rhombohedral MgCdZn2Te4 in R3m, (11-20) surface plane, 4.4 Å film by DFT (PBEsol) -> EA 3.1 eV
tetragonal ordered Ge0.25Si0.75 in I-42d, (110) surface plane, 15.5 Å film, hydrogen-capped by HSEsol+SOC -> EA 3.5 eV